NiAs-type CrTe (10$\bar{1}$0) surface, film 7.0 angstroms in thickness by DFT (PBEsol) → electronic density of states near the Fermi level (within about 0.2 eV) 0.570 states/eV per atom, spin polarization near E$_{F}$ 17.32 %, largest on-site spin moment 3.186 μ_B
PbPdSr$_{4}$ (100) surface [Pmn2$_{1}$, No. 31], film 10.7 angstroms in thickness by r2SCAN meta-GGA → electronic density of states near the Fermi level (within about 0.2 eV) 0.596 states/eV per atom
MoW$_{2}$Nb$_{2}$S$_{10}$ [Cm, No. 8], free-standing 2D crystal, layer count 2 by r²SCAN+D3(BJ)-ATM → electronic density of states near the Fermi level (within about 0.2 eV) 0.329 states/eV per atom
Rh$_{3}$Si$_{2}$ (0001) surface [P$\bar{3}$m1, No. 164], film 10.1 angstroms in thickness by DFT (PBEsol) → electronic density of states near the Fermi level (within about 0.2 eV) 0.548 states/eV per atom
Ru$_{2}$TaTi (110) surface [P4/mmm, No. 123], film 8.7 angstroms in thickness by DFT (PBE) (remark: doubtful) → electronic density of states near the Fermi level (within about 0.2 eV) 0.714 states/eV per atom
Nb$_{3}$TaC$_{4}$ [R$\bar{3}$m, No. 166] by r2SCAN meta-GGA → electronic density of states near the Fermi level (within about 0.2 eV) 0.343 states/eV per atom
NbSe$_{2}$ [P6$_{3}$/mmc, No. 194], free-standing 2D crystal, layer count 2 by r²SCAN+rVV10 → electronic density of states near the Fermi level (within about 0.2 eV) 0.870 states/eV per atom
hcp Pd [P6$_{3}$/mmc, No. 194] by r2SCAN meta-GGA → electronic density of states near the Fermi level (within about 0.2 eV) 2.169 states/eV per atom, average electron speed at the Fermi level 2.413 10⁵ m/s
L12 GaFe$_{3}$ by r2SCAN meta-GGA → electronic density of states near the Fermi level (within about 0.2 eV) 0.417 states/eV per atom, average electron speed at the Fermi level 3.588 10⁵ m/s, spin polarization near E$_{F}$ -36.41 %, largest on-site spin moment 2.617 μ_B [observed: GaFe3 (Fm-3m): ordered moment 2.18 μB (for Fe, 298 K, site D)]
Hf, (10$\bar{1}$0) slab, thickness ≈ 11 Å by DFT (PBE) → electronic density of states near the Fermi level (within about 0.2 eV) 1.327 states/eV per atom
Ru2GeSi [P4/mmm] by rVV10 → electronic density of states near the Fermi level (within about 0.2 eV) 0.169 states/eV per atom
Tl$_{3}$Gd [Pm$\bar{3}$m, No. 221] by WC (remark: doubtful) → electronic density of states near the Fermi level (within about 0.2 eV) 0.797 states/eV per atom, spin polarization near E$_{F}$ -42.84 %
L10 PtPd (101) surface [P4/mmm, No. 123], film 11.2 angstroms in thickness by DFT (PBEsol) → electronic density of states near the Fermi level (within about 0.2 eV) 1.929 states/eV per atom
Ti2SiGe [C2/m] by WC → electronic density of states near the Fermi level (within about 0.2 eV) 0.544 states/eV per atom, average electron speed at the Fermi level 3.365 10⁵ m/s
NiCo$_{2}$Fe$_{2}$ (001) surface [C2/m, No. 12], film 10.9 angstroms in thickness by DFT (PBE) → electronic density of states near the Fermi level (within about 0.2 eV) 1.109 states/eV per atom, spin polarization near E$_{F}$ -69.11 %, largest on-site spin moment 2.888 μ_B
AlBNSb (11$\bar{2}$0) surface [R3m, No. 160], film 5.1 angstroms in thickness by DFT-LDA → electronic density of states near the Fermi level (within about 0.2 eV) 0.232 states/eV per atom
AgCu2Sn [Cmcm], (001) surface, 8.8 Å film by r2SCAN meta-GGA → electronic density of states near the Fermi level (within about 0.2 eV) 0.283 states/eV per atom
In (001) surface [I$\bar{4}$3d, No. 220], film 9.0 angstroms in thickness by r²SCAN+rVV10 (remark: doubtful) → electronic density of states near the Fermi level (within about 0.2 eV) 0.408 states/eV per atom
PtNi, (110) slab, t$_{film}$ ≈ 8 Å, surface ∥ parent {100}_cubic by DFT (PBEsol) → electronic density of states near the Fermi level (within about 0.2 eV) 1.657 states/eV per atom, spin polarization near E$_{F}$ -55.98 %, largest on-site spin moment 0.847 μ_B
TiSSe [P3m1, No. 156], free-standing 2D crystal, 1L nanosheet by r²SCAN+D3(BJ) → electronic density of states near the Fermi level (within about 0.2 eV) 0.145 states/eV per atom
CuCoFe$_{2}$ (110) surface [Pmmm, No. 47], film 6.2 angstroms in thickness by DFT (PBEsol) → electronic density of states near the Fermi level (within about 0.2 eV) 1.219 states/eV per atom, spin polarization near E$_{F}$ -72.59 %, largest on-site spin moment 2.793 μ_B
TaHfTe$_{4}$ [P2/m, No. 10], free-standing 2D crystal, 1L nanosheet by DFT-LDA → electronic density of states near the Fermi level (within about 0.2 eV) 0.517 states/eV per atom
Ru2Ni [P-3m1], (11-20) surface, 3.9 Å film by DFT (PBE) → electronic density of states near the Fermi level (within about 0.2 eV) 1.372 states/eV per atom
Al$_{3}$Co [P4/mmm, No. 123] by DFT (PBE) → electronic density of states near the Fermi level (within about 0.2 eV) 0.452 states/eV per atom